Simulation summary

CeCu2Ge2 [I4/mmm] | GGA-PBE | formation energy -0.50 eV/atom
LaFeSb2 [P4/nmm] | r²SCAN (remark: the magnetic order is undecided) | magnetic moment 0.77 μB/atom
Be4TeSe3 [Pmn21] | HSEsol | calculated least direct gap 3.60 eV | calculated band gap with spin-orbit coupling 3.33 eV | density 4.63 g/cm³ | energy above competing phases 27 meV/atom
K4Nb(CN)8 [I-4] | r²SCAN | volume 18.9 Å³/atom